DFT results

r2SCAN run on Sc2O3 [Ibam], no spin finished: density = 3.77 g/cm³, cohesive energy = 7.08 eV/atom [measured: Sc2O3 (Ia-3): cohesive energy 7.07 eV per atom (heats of formation); Sc2O3 (cubic, Ia-3): density 3.86 g/cm³ (293 K)]
r2SCAN run on TiTcO₄ (titanium technetium oxide) [I4₁md] finished: density = 5.40 g/cm³, energy above competing phases = 10 meV/atom, cohesive energy = 6.19 eV/atom
r2SCAN run on intermetallic NaLiSn₂ [R3̄m] finished: density = 4.24 g/cm³, energy above competing phases = 56 meV/atom, cohesive energy = 2.54 eV/atom, states at Fermi level = 0.23 per eV per atom
r2SCAN run on BiOsO4 [P-1] finished: density = 9.94 g/cm³, energy above competing phases = 8 meV/atom, cohesive energy = 4.86 eV/atom
r2SCAN run on MnRhB (manganese rhodium boride) [P6̄2m] finished: density = 8.39 g/cm³, cohesive energy = 5.33 eV/atom, states at Fermi level = 0.307 per eV per atom
r2SCAN run on CuZnAlSe3 [C2221] finished: density = 4.95 g/cm³, energy above competing phases = 2 meV/atom, cohesive energy = 3.54 eV/atom
r2SCAN run on intermetallic Ca₂Sn [P6₃/mmc] finished: density = 3.67 g/cm³, cohesive energy = 3.22 eV/atom, states at Fermi level = 0.091 per eV per atom [measured: Ca2Sn (Pnma): density 3.47 g/cm³ (single crystal, 273 K)]
r2SCAN run on NbO(PO4) [P4/n] finished: density = 4.00 g/cm³, energy above competing phases = -37 meV/atom, cohesive energy = 6.12 eV/atom
r2SCAN run on TaOsIr [Pnma] finished: density = 20.42 g/cm³, energy above competing phases = 61 meV/atom, cohesive energy = 8.20 eV/atom, states at Fermi level = 0.63 per eV per atom
r2SCAN run on Mn2Pt [Cmmm] finished: density = 11.52 g/cm³, energy above competing phases = 16 meV/atom, cohesive energy = 4.61 eV/atom, states at Fermi level = 0.44 per eV per atom
r2SCAN run on CNReW [P6₃/mmc] finished: density = 15.67 g/cm³, cohesive energy = 7.16 eV/atom, states at Fermi level = 0.214 per eV per atom
r2SCAN run on NaWSi₂ (sodium tungsten silicide) [Cmcm] finished: density = 6.04 g/cm³, energy above competing phases = 317 meV/atom, cohesive energy = 4.51 eV/atom, states at Fermi level = 0.27 per eV per atom